Task: estimate the DFT-r2SCAN result for the (3 2 1) surface plane of Hf in #229 (remark: perhaps lowered by a distortion).
Answer: surface energy per unit area 1.56 J/m^2